First-principles data

monoclinic ZrO2 in P21/c, Pb on Zr's site, net spin 1 μB at charge +1 and 0 μB at charge 0 | DD-r²SCAN (remark: the host also self-traps holes; from an extrapolated curve; such barriers missed their lab check, and real ones can be far lower) | classical hole trapping barrier from configuration-coordinate potential energy curves, defect charge 0 before capture: 0.05 eV | non-radiative hole-capture barrier by Marcus theory, starting from charge state 0: 0.08 eV